half-Heusler ScPtBi | the RPA on a second structure type (on r²SCAN's orbitals) | RPA relative energy of the PbFCl-type structure: 230 meV per atom
Cs2B12I12 in R-3, No. 148 | HSE06 | calculated minimum vertical gap between the valence and conduction bands: 2.84 eV
gamma-Cu2V2O7 | r²SCAN+U | E_form: -1.78 eV/atom
mcbirneyite (Cu3V2O8) | r²SCAN+U | max. atomic moment: 0.72 Bohr magnetons | saturation magnetisation μ_0M_s: 0.00 T | magnetic energy difference ΔE = E_other − E_FM (lowest-energy other order): -5 meV per magnetic atom
Li6O(PO4)Cl in F-43m, No. 216 | r²SCAN | E_form: -2.36 eV/atom
CdPtTeO6 in P-31c, No. 163 | r²SCAN+rVV10 | cell volume per atom: 12.4 Å^3/atom
YInS3 in Pnma, No. 62, (021) slab | r²SCAN | surface energy σ: 0.65 J m-2
Hg2Cd2ZnTe5 in Cm, No. 8 | r²SCAN+rVV10 | E_form: -0.37 eV/atom
Ba2HBr2F in P4/nmm, No. 129 | r²SCAN | compression modulus: 36 GPa
CsNiInF6 in Imma, No. 74 | r²SCAN+U | cell volume per atom: 17.0 Å^3/atom
Ca4N2S in Cmcm, No. 63 | QSGW | calculated bandgap energy: 2.92 eV
inverse Heusler Fe2CoAl, (110) slab | r²SCAN | work function: 4.72 eV
Co2Ni5 in C2/m, No. 12, double counting: fixed, bands: r2scan, kelvin: 600 | r²SCAN+DMFT at 600 K with a fixed double counting, paramagnetic | DMFT spectral gap in the paramagnetic state: 0.0 eV | largest long-lived local moment of the paramagnet along a single axis from dynamical mean-field theory: 0.94 Bohr magnetons | maximum DMFT instantaneous local moment √⟨m_z²⟩: 1.62 Bohr magnetons
LiFe6Ge5 in R-3m | r²SCAN+DMFT at 600 K with a fixed double counting | magnetic-ion character at the poorer band edge in DMFT, set to 0 if gapless or if a wide band determines the gap: 0.00 % | mean persistent Fe moment (DMFT): 1.28 Bohr magnetons
murdochite-type Mg6MnO8 | HSE06 | E_form: -2.62 eV/atom
anti-K2NiF4-type Ca4As2O | the RPA on formation and cohesion (on r²SCAN's orbitals) (remark: from grey As) | RPA formation energy: -1.89 eV/atom